{"compound": "PtNi2Si3", "space_group": "R3m, rhombohedral", "method": "r2SCAN+rVV10", "calculated band gap Eg [eV]": 0.0}
{"compound": "Hf3RhCo2", "space_group": "P4/mmm", "method": "r²SCAN", "calculated band gap Eg [eV]": 0.0}